r2SCAN+rVV10 run on Cs3KMg2Cl8 in P-3m1 finished: formation energy relative to the convex hull = 62 meV per atom, cohesive energy = 3.52 eV atom⁻¹, crystallographic density D_x = 2.73 g/cm3
r2SCAN+U run on rhombohedral Hg₂NiPoO₆ in R3̄ finished: O 2p electron count per atom (filled states) = 5.1, normalized first moment of the occupied O 2p projected density of states about E_F = -2.56 eV